* SnPbP4N8 [No. 7], Si substitutional on P: the study of a defect (r²SCAN+rVV10, against HSE06's band edges, with one trapped carrier's self-interaction removed) defect's formation energy in mid-gap, under the growth that favours it 0.70 eV